We ran GGA-PBEsol on the (100) surface of SiGe (I-4m2) (3.9 Å film, hydrogen-capped) and found that its film thickness t between the outermost non-hydrogen atom centers is 2.010 angstrom and its d_min (non-H atoms only) is 2.341 angstrom.